DFT results

Q: What does r2SCAN-D4//ωB97X-D3(BJ) give for gaseous SbCl2(NHtBu) (name: (tert-butylamido)dichloroantimony) (remark: not checked against measurements; the ion is at best metastable)?
A: The AIE is 8.14 eV.